Calculated properties

When the Th₂N₂Te(103)/BaZrO₃(110) heterointerface is calculated with r2SCAN+rVV10 with HSE06 band edges, the valence offset (film less substrate) is 2.88 eV and the conduction offset (film less substrate) is 0.251 eV. We ran r²SCAN on cubic Rh₇Ir in Fm3̄m and found that its work of adhesion to sapphire(0001) by r2SCAN is 1.51 J/m² and its wetting ratio with sapphire(0001) by r2SCAN is 0.33. We ran r²SCAN on orthorhombic MnFeGa in Pnma and found that its largest atomic moment is 3.38 μB, its magnetisation is 1.69 T, its size of the spin polarisation at Fermi level is 27 % and its lead of parallel spins over the best other order is 96 meV per magnetic atom. We ran r2SCAN+rVV10 on a film of SrNb₄O₆(001) on cubic C(110), lattice match 3 and found that its shortest distance across is 2.14 Å. When the SrTa₂O₆(101)/BaSe₃(100) heterointerface is calculated with r2SCAN+rVV10 with HSE06 band edges, the valence offset (film less substrate) is -2.46 eV and the conduction offset (film less substrate) is 0.490 eV. We ran r2SCAN+rVV10 on a film of Pd(100) on ZnSnP₂(110), lattice match 4 and found that its shortest distance across is 2.24 Å and its interface dipole is 0.335 eV. We ran r2SCAN+rVV10 with HSE06 band edges on Fm-3m SrCl2(111) on F-43m InP(110), fit 3 and found that its valence offset (film less substrate) is -3.05 eV and its conduction offset (film less substrate) is 2.21 eV. When Pm-3m SmRh(100) on Fm-3m KI(100) is calculated with r2SCAN+rVV10 (remark: this method failed a lab check: work of separation), the work of separation is 0.811 J/m². When a film of Ar(100) on ZnGeAs₂(100) is calculated with r2SCAN+rVV10, the work of separation is 0.0789 J/m², the shortest distance across is 3.40 Å and the interface dipole is -0.195 eV. When I-42d AgGaS2(101) on Ia-3d Y3Al5O12(110) is calculated with r2SCAN+rVV10, the shortest distance across is 1.82 Å. We ran a dielectric-dependent hybrid+SOC on the β-AlGaO3–β-(Al0.25Ga0.75)2O3 heterointerface, pseudomorphic on β-(Al0.25Ga0.75)2O3(2̄01) (remark: this method failed a lab check: barrier for holes) and found that its hole barrier from the first layer into the second is -0.166 eV. We ran r2SCAN+rVV10 with HSE06 band edges on BaZnO₂(011̄2) with a ScSb(100) overlayer (remark: this method failed a lab check: a barrier's change between two metals on one substrate) and found that its electron barrier is 0.889 eV and its hole barrier is 3.09 eV. When the NdRhO₃(001)/MgO(100) heterointerface is calculated with r2SCAN+rVV10 with HSE06 band edges (remark: 4f levels left out), the valence offset (film less substrate) is 0.580 eV and the conduction offset (film less substrate) is -3.85 eV. We ran r2SCAN+rVV10 with HSE06 band edges on the CuInTe₂(110)/AgAlTe₂(110) heterointerface and found that its valence offset (film less substrate) is 0.442 eV and its conduction offset (film less substrate) is -0.689 eV. We ran r2SCAN+rVV10 with HSE06 band edges on the PbSe(110)/InS(010) heterointerface and found that its valence offset (film less substrate) is 0.992 eV and its conduction offset (film less substrate) is -0.585 eV. When the NaErS₂(101̄4)/CuGaS₂(110) heterointerface is calculated with r2SCAN+rVV10 with HSE06 band edges (remark: 4f levels left out), the valence offset (film less substrate) is -1.36 eV and the conduction offset (film less substrate) is -0.401 eV. We ran r2SCAN+rVV10 with HSE06 band edges on the InSb(111)A/Li₂O(111) heterointerface and found that its valence offset (film less substrate) is 2.48 eV. When tetragonal ScZr₂In in I4/mmm is calculated with r²SCAN (remark: the crystal is unstable), the energy given off on taking up solid Al is 1.82 eV per Al atom. When a film of NaF(100) on Si(110), lattice match 2 is calculated with r2SCAN+rVV10, the work of separation is 0.393 J/m², the shortest distance across is 1.70 Å and the interface dipole is -1.98 eV. We ran HSE06 with r2SCAN's spin-orbit shift on 1L-Mo₀.₅W₀.₅Te₂/1L-SnSe₂ (remark: unreliable, as it has next to no gap) and found that its calculated lower sheet's gap is 1.45 eV and its calculated upper sheet's gap is 1.29 eV. We ran r2SCAN+rVV10 with HSE06 band edges on BaF₂(111) with a hexagonal Co(0001) overlayer (remark: this method failed a lab check: a barrier's change between two metals on one substrate) and found that its electron barrier is 2.90 eV and its hole barrier is 5.93 eV. We ran r2SCAN+rVV10 on Fm-3m Ca(111) on I4/mmm MoSi2(110) and found that its work of separation is 2.11 J/m², its shortest distance across is 2.76 Å and its contact potential is -1.02 eV. We ran r2SCAN+rVV10 on P41212 TeO2(110) on Pnma GeSe(100), fit 2 and found that its work of separation is 0.230 J/m², its shortest distance across is 2.65 Å and its interface dipole is -0.211 eV. When HfSSe on MoTeSe is calculated with r2SCAN+rVV10, the binding energy is 15.7 meV/Å², the spacing is 3.48 Å and the interface dipole is 0.0343 eV. We ran r2SCAN+rVV10 on a film of CuInSe₂(101) on Li₂S(111), lattice match 2 and found that its work of separation is 0.317 J/m², its shortest distance across is 2.22 Å and its interface dipole is 1.43 eV. When orthorhombic CaO₃ in Aea2 is calculated with r2SCAN+rVV10, the work of adhesion to Ag(111) by r2SCAN+rVV10 is 0.60 J/m², the energy of the interface with Ag(111) by r2SCAN+rVV10 is 1.35 J/m² and the wetting ratio with Ag(111) by r2SCAN+rVV10 is 0.26. We ran r2SCAN+rVV10 with HSE06 band edges on Ba₄As₂O(101) with a Ti(0001) overlayer, lattice match 3 (remark: this method failed a lab check: a barrier's change between two metals on one substrate) and found that its electron barrier is 0.632 eV and its hole barrier is 0.500 eV. We ran r²SCAN on Cd-doped Ag at 500 K and found that its free energy of segregation to grain boundaries is -0.089 eV, its segregation energy at the deepest site is -0.148 eV and its volume added per dissolved atom is 2.56 Å³. We ran r2SCAN+rVV10 on P63/mmc Cr2AlC(0001) on P41212 TeO2(100) (remark: this method failed a lab check: work of separation) and found that its work of separation is 3.21 J/m². When SrMg₂N₂(101̄1) with a Rh(111) overlayer, lattice match 3 is calculated with r2SCAN+rVV10 with HSE06 band edges (remark: this method failed a lab check: a barrier's change between two metals on one substrate), the electron barrier is 1.96 eV and the hole barrier is 0.985 eV. We ran r2SCAN+rVV10 on I4/mmm La2BiO2(101) on Fm-3m Co2MnSn(111) and found that its work of separation is 2.58 J/m², its shortest distance across is 1.89 Å and its contact potential is -0.589 eV. When Hf2TiN2 in C2/m is calculated with r²SCAN, the formation energy is -1.61 eV/atom.